{"formula": "MoW3Se7Te", "sg": "#156", "xc": "rev-vdW-DF2", "calculated direct gap Eg,dir [eV]": 0.977}
{"formula": "PbGeSi14", "sg": "#111", "xc": "DFT-HSE06", "calculated direct gap Eg,dir [eV]": 0.595}
{"formula": "Zn3O2S", "sg": "Imm2", "case": "at 12 GPa", "xc": "GW (G0W0@PBE)", "calculated direct gap Eg,dir [eV]": 1.869}
{"formula": "Pb2CdMgO4", "sg": "#99", "xc": "DFT (LDA)", "calculated direct gap Eg,dir [eV]": 1.484}